{"compound": "Ru2MnBa3O9", "space_group": "P-3m1", "method": "r2SCAN+U", "net magnetization [μ_B/atom]": 0.00}
{"compound": "BiCaF7", "space_group": "P2_1", "method": "r²SCAN", "F2 release energy [eV per molecule]": 1.47, "relative mass loss Δm/m_0 for the first F2 release step [%]": 9.9}
{"compound": "VCr3O6", "space_group": "R3", "system": "gap: own, wavelength: 589, thickness: 500", "method": "r2SCAN+U with independent particles and r2SCAN+U's gap", "electronic contribution to the relative permittivity at the independent-particle level": 6.20}
{"compound": "Mn2Sr2O5", "space_group": "Pbam", "system": "double counting: following, kelvin: 600", "method": "PBEsol+DMFT at 600 K", "magnetic-ion share of the DOS at whichever edge of that gap has the smaller share [%]": 64}
{"compound": "TaGaO4", "space_group": "Cmmm", "method": "r²SCAN", "V/N [Å3/atom]": 10.9}
{"compound": "Pa2CaAs4", "space_group": "I-42d", "method": "r²SCAN", "V/N [Å3/atom]": 23.0}
{"compound": "RuBr2Cl2", "space_group": "Cmmm", "method": "r2SCAN+rVV10", "max. atomic moment [μB]": 1.20, "saturation magnetization [T]": 0.00, "energy by which FM order is favored over the best competing order [meV per magnetic atom]": -12}
{"compound": "Bi2GaNaCs2", "space_group": "Ibam", "method": "GGA-PBE", "computed bandgap energy [eV]": 0.25}
{"compound": "ThTeSe2", "space_group": "P2_1/m", "method": "HSE06", "computed smallest valence-to-conduction band separation at the same k-point [eV]": 1.40}
{"compound": "MnLiBO3", "space_group": "P-6", "method": "r2SCAN+U", "density ρ [g/cm3]": 3.31, "energy relative to competing phases [meV atom⁻¹]": -23}
{"compound": "V2GaNaCl6", "space_group": "P312", "method": "r2SCAN+U", "density ρ [g/cm3]": 2.83}
{"compound": "GaCd3Sb3", "space_group": "P-6m2", "method": "r2SCAN+rVV10", "V/N [Å3/atom]": 28.1}
{"compound": "Co2NbLiH6", "space_group": "Fm-3m", "system": "no spin", "method": "r²SCAN", "shear modulus G [GPa]": 45, "Young's modulus [GPa]": 123}
{"compound": "CuAgS", "space_group": "Cmcm", "method": "GGA-PBE", "density ρ [g/cm3]": 5.87, "energy relative to competing phases [meV atom⁻¹]": 21, "E_coh [eV/atom]": 3.15, "lab value": "density = 6.26 g/cm³ (stromeyerite, from X-ray cell)"}
{"compound": "TlLiPo", "space_group": "Pnma", "system": "start: r²SCAN", "method": "GW (G0W0 from r2SCAN)", "computed bandgap energy [eV]": 1.12}
{"compound": "FeMo(SO4)3", "space_group": "R3", "method": "r²SCAN", "density ρ [g/cm3]": 3.20, "energy relative to competing phases [meV atom⁻¹]": 17, "E_coh [eV/atom]": 4.65}